Calculated properties

hexagonal SrNiAs (P-6m2)
functional: r2SCAN
net magnetization: 0.00 μ_B/atom

orthorhombic KMo2Br7 (Fmm2)
functional: r2SCAN+rVV10
computed E_gap: 1.49 eV

monoclinic AgHgOBr (P21/c)
functional: r2SCAN+rVV10
average volume per atom: 21.3 Å³ per atom

Y2SiCl2 (R-3m)
functional: HSE06
computed E_gap: 0.33 eV

hexagonal TcMnAs (P-62m), transition: Curie
functional: r2SCAN linear response, Monte Carlo
linear-response Curie temperature TC: 610 K

orthorhombic LaPdGa2 (Cmcm)
functional: r2SCAN
formation energy from the elements: -0.80 eV/atom

cubic PtSbTe (P213)
functional: r2SCAN+rVV10
density: 10.40 g/cm3
formation energy ΔEcp relative to the most competing phases: 48 meV atom⁻¹
crystal binding energy relative to isolated atoms: 4.24 eV/atom
DOS at the Fermi level: 0.43 per eV per atom

BaSr(O2)2 (P4/mmm)
functional: HSE06
computed minimum direct band gap: 4.08 eV
density: 5.20 g/cm3
formation energy ΔEcp relative to the most competing phases: 45 meV atom⁻¹